Simulation summary

Calculations on HfKMnS3 (Cmcm) with r²SCAN yield a Js of 0.35 T and a spin polarization at EF of -100 %. With r2SCAN+rVV10, we obtain for Br8Li2NpSn (P-1) a Js of 0.094 T.